Computed values

formula; case; method; remark; transition level above valence band of 4H-SiC (0/-1) [eV]; transition level below conduction band of 4H-SiC (0/-1) [eV]; transition level above valence band of amorphous SiO2 (0/-1) [eV]; transition level below conduction band of amorphous SiO2 (0/-1) [eV]; transition level above valence band of 4H-SiC (-1/-2) [eV]; transition level below conduction band of 4H-SiC (-1/-2) [eV]
C interstitial near the SiO2/4H-SiC(11-20) interface; 2.5 Å deep in a-SiO2 from interface 2, coordination 2 O + 1 Si (q = +2), 2 O + 1 Si (q = -2); HSE06; "one site in one model; includes a wider rearrangement of the stack; its rebonding leaves an atom further out short of a bond; this method missed its lab check"; 2.81; 0.32; 4.97; 2.50; 3.12; 0.01